antipolar orthorhombic (Pbca) HfO2 with Tb on 18.8% of the cation sites and compensating vacancies on 4.69% of the O sites, stress-free, one quasi-random Hf26Tb6O61 cell; r2SCAN+rVV10 (remark: a more distorted form of the stress-free antipolar phase is lower); Tb effective coordination number: 6.6; average length of bonds to Tb: 2.302 Å; Hf effective coordination number: 6.5; average length of bonds to Hf: 2.125 Å; O effective coordination number: 3.4; average length of bonds to O: 2.145 Å